DFT results

BaF$_7$GaMn in C2/c by r2SCAN+U (remark: with a line 83% as strong at 497 cm⁻¹) => position of the strongest infrared absorption line 516 cm^-1
hexagonal HgO by r2SCAN+D3 => position of the strongest infrared absorption line 570 cm^-1, I$_{IR}$ of the most intense line 378 km/mol per formula unit, total IR intensity per unit volume 24.72 km/mol per Å³, fraction of the total IR intensity in the strongest line 47 %, highest zone-centre vibrational wavenumber excluding the longitudinal-optical (LO) shift 592 cm^-1
Gd2MoO6 in C2/c by r2SCAN+U => position of the strongest infrared absorption line 706 cm^-1, I$_{IR}$ of the most intense line 1271 km/mol per formula unit, total IR intensity per unit volume 73.38 km/mol per Å³, fraction of the total IR intensity in the strongest line 15 %, highest zone-centre vibrational wavenumber excluding the longitudinal-optical (LO) shift 867 cm^-1
Al$_2$GaTe$_3$ in C2/m by r2SCAN+rVV10 => position of the strongest infrared absorption line 260 cm^-1, I$_{IR}$ of the most intense line 341 km/mol per formula unit, total IR intensity per unit volume 5.25 km/mol per Å³, fraction of the total IR intensity in the strongest line 35 %, highest zone-centre vibrational wavenumber excluding the longitudinal-optical (LO) shift 422 cm^-1